Simulation summary

- NiAs-type PtPb: r2SCAN meta-GGA density 14.89 g/cm³, energy above competing phases -60 meV/atom, states at Fermi level 0.48 per eV per atom
- Ag16Zn8Si7O28(AsO4) (P1, triclinic): r2SCAN meta-GGA density 5.98 g/cm³, energy above competing phases 33 meV/atom, cohesive energy 4.40 eV/atom, states at Fermi level 0.03 per eV per atom
- CuAl2O4 (Fd-3m, cubic): r2SCAN meta-GGA density 4.57 g/cm³, energy above competing phases 73 meV/atom, cohesive energy 5.72 eV/atom; vs observed: density = 4.6 g/cm³ (spinel, X-ray density)
- InTe2 (Cmcm): r2SCAN+rVV10 density 6.65 g/cm³, energy above competing phases 67 meV/atom, cohesive energy 2.84 eV/atom, states at Fermi level 0.25 per eV per atom
- MgZr8 (I4/mmm, tetragonal): r2SCAN meta-GGA density 6.01 g/cm³, energy above competing phases 58 meV/atom, cohesive energy 5.20 eV/atom, states at Fermi level 0.99 per eV per atom
- CuMn2O5 (C2/c): r2SCAN+U+rVV10 density 5.50 g/cm³, energy above competing phases 83 meV/atom
- wurtzite-derived ZnTiN2: r2SCAN+rVV10 density 4.94 g/cm³, energy above competing phases -40 meV/atom, cohesive energy 5.15 eV/atom
- VCo2Ni (P4/mmm, tetragonal): r2SCAN meta-GGA density 8.68 g/cm³, energy above competing phases 21 meV/atom, cohesive energy 4.80 eV/atom, states at Fermi level 0.37 per eV per atom
- Mn2Fe3Ge (I41/amd): r2SCAN meta-GGA density 7.61 g/cm³, energy above competing phases 95 meV/atom, cohesive energy 4.06 eV/atom, states at Fermi level 0.51 per eV per atom
- Cu2TcI6 (R-3, rhombohedral): r2SCAN+rVV10 density 5.74 g/cm³, energy above competing phases 27 meV/atom, cohesive energy 2.81 eV/atom
- NdAg3Te3 (R-3, rhombohedral): r2SCAN+rVV10 density 7.24 g/cm³, energy above competing phases 17 meV/atom
- Tl2ThSe3 (P21/m, monoclinic): r2SCAN+rVV10 density 7.61 g/cm³, energy above competing phases 18 meV/atom, cohesive energy 4.44 eV/atom